DFT results

crystal & space group & system & theory & distance from B to its nearest atom (at the core, charge +1) [Å] & Löwdin charge of B (at the core, charge +1) [e] & distance of its best site from the core's centre (charge +1) [Å] & excess Voronoi volume of its best site in the clean core (charge +1) [%] \\
\hline
CSi & F-43m, no. 216 & B on Si's site at the perfect screw dislocation, Burgers vector 1/2⟨110⟩, line along ⟨110⟩, core structure: glide set, reconstructed with a double period, one defect per 12.3 Å of line & DFT (r2SCAN) & 1.61 & 0.20 & 1.1 & 17.9 \\